| formula | space group | system | theory | remark | result |
|---|---|---|---|---|---|
| wurtzite AlN | P63mc | Hf on Al's site next to Ti on Al's site, charge -1, spin 3/2, about C1 symmetry, nucleus: Al with 4 N at 1.82 to 1.91 Å, 3.18 Å from the atom with the most spin | HSE06 hybrid DFT | the ground state is unsure | ²⁷Al quadrupolar coupling constant -4.59 MHz; quadrupole asymmetry parameter 0.69; local spin population from Voronoi analysis 0.012 electrons; site-projected net spin of s character (PAW sphere) 0.004 electrons; integrated p spin density inside the atomic PAW sphere 0.005 electrons; d contribution to the site's PAW-sphere spin magnetisation 0.001 electrons |
| alpha-Al2O3 | - | tantalum atom occupying an aluminum lattice site, charge -3, spin 1/2, about C1 symmetry, nucleus: Al with 3 O at 1.83 to 1.93 Å, 2.54 Å from the atom with the most spin | PBEsol on HSE06 geometries | this charge is never the stable one | ²⁷Al quadrupolar coupling constant 10.5 MHz; local spin population from Voronoi analysis 0.011 electrons |